Simulation summary

Compound, Space group, Case, Method, Remark, dNN(Mo–Sb) at q = +1 [Å]
zinc-blende InSb, "F-43m, cubic", Mo at an interstitial site, DD-RSH-CAM, this charge state isn't settled, 2.88